DFT results

[LAK on r²SCAN geometries] amorphous InGaZnO4 (cooled at 3 K/ps), O atom (bonded to 2 In and 1 Zn; 2.85 Å from the defect) at interstitial H (charge -1; as a hydroxyl; nearest metals In at 2.5 Å, In at 2.5 Å, In at 2.7 Å, Zn at 2.8 Å and Zn at 2.8 Å) (remark: such values missed their lab check; a learned potential made the glass; it may ionize in a larger cell; metals trap two of the electrons, and in HSE06 such forms are almost never as stable as charge +1; includes a lasting rearrangement of the glass): oxygen-17 quadrupolar coupling C_Q = 4.22 MHz